DFT results

We ran PET-OMat-S (machine-learned potential) on CuMo8 [I4/mmm] (in the unit cell of TiMo8) and found that its elastic stiffness constant C44 is 39.15 GPa, its Voigt-Reuss-Hill Poisson ratio ν_VRH is 0.381, its longitudinal sound speed in the polycrystalline material is 5.248 km/s, its transverse sound velocity vt of the polycrystalline aggregate is 2.300 km/s and its Debye temperature from elastic wave velocities is 308.2 K.
We ran SevenNet-0 (machine-learned potential) on Ti2Ir2Co2ZnAl [P-4m2] and found that its elastic stiffness constant C44 is 61.49 GPa, its Voigt-Reuss-Hill Poisson ratio ν_VRH is 0.417, its longitudinal sound speed in the polycrystalline material is 4.813 km/s, its transverse sound velocity vt of the polycrystalline aggregate is 1.811 km/s and its Debye temperature from elastic wave velocities is 255.8 K.
When NiAs-type NbS (relaxed from the NiAs structure type) is calculated with PET-MAD-S 1.6 (machine-learned potential), the elastic stiffness constant C44 is 158.2 GPa, the Voigt-Reuss-Hill Poisson ratio ν_VRH is 0.269, the longitudinal sound speed in the polycrystalline material is 6.560 km/s, the transverse sound velocity vt of the polycrystalline aggregate is 3.686 km/s and the Debye temperature from elastic wave velocities is 488.0 K.
We ran EAM (force field) on Co2AgAl3 [P3m1] and found that its elastic stiffness constant C44 is 36.11 GPa, its Voigt-Reuss-Hill Poisson ratio ν_VRH is 0.325, its longitudinal sound speed in the polycrystalline material is 5.109 km/s, its transverse sound velocity vt of the polycrystalline aggregate is 2.602 km/s and its Debye temperature from elastic wave velocities is 352.9 K.
We ran MACE-MPA-0 (machine-learned potential) on TiVGe [I4/mmm] and found that its elastic stiffness constant C44 is 78.07 GPa, its Voigt-Reuss-Hill Poisson ratio ν_VRH is 0.283, its longitudinal sound speed in the polycrystalline material is 6.359 km/s, its transverse sound velocity vt of the polycrystalline aggregate is 3.500 km/s and its Debye temperature from elastic wave velocities is 469.5 K.
We ran SevenNet-0 (machine-learned potential) on NiCu6Zn [P4/mmm] and found that its elastic stiffness constant C44 is 50.00 GPa, its Voigt-Reuss-Hill Poisson ratio ν_VRH is 0.384, its longitudinal sound speed in the polycrystalline material is 4.573 km/s, its transverse sound velocity vt of the polycrystalline aggregate is 1.981 km/s and its Debye temperature from elastic wave velocities is 291.7 K.
When LiAlSe2 [I-42d] is calculated with MACE-MPA-0 (machine-learned potential), the elastic stiffness constant C44 is 30.20 GPa, the Voigt-Reuss-Hill Poisson ratio ν_VRH is 0.276, the longitudinal sound speed in the polycrystalline material is 4.192 km/s, the transverse sound velocity vt of the polycrystalline aggregate is 2.333 km/s and the Debye temperature from elastic wave velocities is 269.2 K.
We ran MACE-MPA-0 (machine-learned potential) on GdScP2 [R-3m] and found that its elastic stiffness constant C44 is 72.50 GPa, its Voigt-Reuss-Hill Poisson ratio ν_VRH is 0.206, its longitudinal sound speed in the polycrystalline material is 5.740 km/s, its transverse sound velocity vt of the polycrystalline aggregate is 3.491 km/s and its Debye temperature from elastic wave velocities is 416.0 K.